Computed values

TiP2 (Pnma), (210) surface
functional: DFT (r2SCAN)
electron work function: 4.45 eV

MoPt (Pmma), (011) surface
functional: DFT (PBE)
electron work function: 4.81 eV